compound, symmetry, method, remark, formation energy referenced to the P4/mmm phases of Mg3BN3 and Zn3BN3 [meV per atom]
tetragonal ZnMg2BN3, "I4/mmm, no. 139", HSE06, doubtful: it includes the strain energy of another functional's geometry, -16.22
tetragonal Zn3Mg3B2N6, "I4mm, no. 107", HSE06, doubtful: it includes the strain energy of another functional's geometry, -22.25